Formula	Symmetry	System	Functional	Remark	Lattice thermal conductivity at 300 K with defect scattering from force-constant changes only (defect mass neglected) [W m⁻¹ K⁻¹]
3C-silicon carbide	F-43m	Mn_i defect, 1 × 10^20 defects per cm^3, each with charge +2 and 5 unpaired electrons, no phonon scattering by free carriers	PBEsol (partly with r2SCAN force constants) + T-matrix and Boltzmann transport	the same calculation in r2SCAN missed its lab check on dopants that give free carriers; the defect's scattering is probably a little low; leaves out scattering by the defect's spin or reorientation; may not be converged in the phonon mesh	306